First-principles data

Boltzmann equation in PET-OMAD, on a structure that the potential relaxed and DFT didn't gives AgBi5Te8 (C2/m) (temperature: 300) a MLIP-BTE fraction of phonon thermal conductivity arising from intermode tunneling at 300 K of 42 %, a fraction of the scattering of heat-carrying phonons arising from four-phonon (4ph) processes at 300 K in a Boltzmann transport calculation with a machine learning interatomic potential (MLIP) of 20 % and a κ-weighted median phonon MFP (MLIP, BTE, 300 K) of 5.4 nm.
Boltzmann equation in r2SCAN+rVV10 gives NbSe2Br2 (C2/m, No. 12) a r2SCAN BTE lattice thermal conductivity at 300 K, averaged over x, y and z of 3.60 W/(m K), a lowest directional κL at 300 K (r2SCAN, phonon BTE) of 0.80 W/(m K), a ratio of coherence conductivity κc to total lattice thermal conductivity κL at 300 K (BTE with the r2SCAN functional) of 2 %, an average frequency-normalised phonon broadening at 300 K from r2SCAN including dispersion interactions of 1.5 % and a κ_lat anisotropy (most conductive over least conductive direction) at T = 300 K in r2SCAN with a dispersion correction of 7.6.
PBEsol predicts that Li2Y2S3 (R-3m) (wavelength: 633, thickness: 10) has a smallest principal plasma frequency ħω_p of 0.60 eV, a width of the transparency window above the lowest plasmon of 0.64 eV, a spectral reflectance at 633 nm of 35 %, a −Re(ε)/Im(ε) at a wavelength of 633 nm of 0.00, a CIELAB L* of 76 and an a* (redness/greenness) of -28.
r2SCAN gives the lithium nickel hydride Li2NiH5 (P4/mmm, No. 123) a magnetization M of 0.00 Bohr magnetons per atom.
isotropic Eliashberg theory in PBEsol gives TaNb3 (Fm-3m) a superconducting Tc within the isotropic approximation to Eliashberg theory of 12.3 K.
r2SCAN gives the scandium copper carbide Sc3CuC4 (Immm, No. 71) an E_f of -0.44 eV per atom.
r2SCAN gives sodium indate (R-3m, No. 166) a static dielectric constant of 9.8.
r2SCAN, from the optical spectrum gives T2-Ta5SiB2 (I4/mcm) a plasma frequency of the Drude term of 3.59 eV.
r2SCAN+rVV10 gives the strontium thallium bromide Sr7Tl6Br2 (Fm-3m, No. 225) a transport spin polarization (negative if minority spins dominate) of 75 %, a root-mean-square band velocity at EF of 3.11 10⁵ m/s, a minimum plasma energy ħω_p over all directions of 2.11 eV, a ρλ of 41.6 10⁻¹⁶ Ω m², a (ρλ)_min (best transport axis) of 41.6 10⁻¹⁶ Ω m² and a (ρλ)_max (worst axis) of 41.6 10⁻¹⁶ Ω m².
r2SCAN, of the electrons alone, at long wavelengths gives the cesium molybdenum oxide Cs4MoO5 (I4, No. 79) an optical index n of 1.805 and a Δn of 0.118.
PBE gives YbSbN2 (R-3m) a site magnetic moment (max.) of 0.39 Bohr magnetons, a μ0M of 0.00 T, an abs(P(EF)) of 0.0 % and a FM stabilisation energy against the most favourable competing order of -8 meV per magnetic atom.
rev-vdW-DF2 predicts that Mg4CaSb2Te2 (R-3m, No. 166) has a magnetization M of 0.00 Bohr magnetons per atom.
r2SCAN+rVV10 gives K2TiO3 (Cmc21) an E_f of -2.65 eV per atom. When K2TiO3 (Cmcm) is measured, the formation enthalpy is -1610 kJ/mol.
r2SCAN predicts that the bismuth gallium oxide BiGaO3 (Pc, No. 7) has a r2SCAN high-frequency relative permittivity of 4.29.
r2SCAN+rVV10 gives tetragonal TlInSe2 (I4/mcm) a lowest optical phonon frequency of 21 cm^-1 and a highest Γ-point phonon frequency including LO–TO splitting of 235 cm^-1.
r2SCAN+rVV10 gives Li4CuCl5 (I4/mmm) (remark: or more) a largest principal effective mass of holes of 50 m_e.
vdW-DF-cx predicts that the strontium copper oxide Sr2Cu3O5 (Cmmm, No. 65) has a ρ of 5.68 g/cc, an energy above the convex hull of competing phases of 16 meV per atom and a density of states at the Fermi level of 0.37 per eV per atom.
r2SCAN gives Al4CO3S (Cmc2_1, No. 36) a ρ of 2.74 g/cc, an energy above the convex hull of competing phases of 19 meV per atom and a cohesive energy (E_coh) of 5.86 eV per atom.
HSE06 gives the sodium titanium selenide Na2TiSe3 (C2/m, No. 12) a theoretical smallest direct gap of 1.77 eV.
r2SCAN predicts that intermetallic SrTl5 (P-62m, No. 189) has a hyperbolic bandwidth of 0.00 eV, a CIELAB chroma C*ab of 2, a CIELAB L* of 91, an a* (redness/greenness) of 0.00, a yellowness (b*) of 2 and a smallest principal plasma frequency ħω_p of 4.89 eV.
r2SCAN gives the sodium barium oxide Na2Ba2O (Ibam, No. 72) a V/N of 44.4 Å³ per atom.
r2SCAN predicts that RuPo2 (Pnnm) has an E_f of -0.06 eV per atom.
r2SCAN predicts that the lithium lead terbium telluride LiPbTb3Te3 (Pm-3m, No. 221) (remark: 4f moments left out) has a magnetization M of 0.00 Bohr magnetons per atom.
r2SCAN predicts that potassium hydride (Fm-3m, No. 225) has an E_f of -0.29 eV per atom. In experiments on KH (Fm-3m), the formation enthalpy is -58 kJ/mol, or -0.301 eV/atom (cubic).